DFT results

In2Ga2BNP4 (#8) was studied in PBEsol, where its mean distance from Ga to its nearest neighbour equals 2.204 Å and its mean distance from In to its nearest neighbour equals 2.369 Å.

Within PBEsol, In2AlGa3N2As4 (#1) is found to have a mean distance from Ga to its nearest neighbour of 2.060 Å.

Within r2SCAN, In5GaAl2N2P6 (Cm) is found to have a mean distance from Ga to its nearest neighbour of 1.952 Å and a mean distance from In to its nearest neighbour of 2.349 Å.

Within r2SCAN, Ga6NP3As2 (#6) is found to have a mean distance from Ga to its nearest neighbour of 2.194 Å.